First-principles data

(111)-oriented D03 Ta3W surface, outermost layer Ta, subsurface W
functional: r2SCAN meta-GGA
workfunction: 3.83 eV